First-principles data

Ga (Cmcm, no. 63) / HSE06 hybrid DFT / D(E) averaged from about 0.4 eV below to about 0.4 eV above E_F: 0.286 states/eV per atom
Hf2Zr2CuZnGa2 (R-3m), 2 + 2 superlattice / r2SCAN meta-GGA / D(E) averaged from about 0.4 eV below to about 0.4 eV above E_F: 0.588 states/eV per atom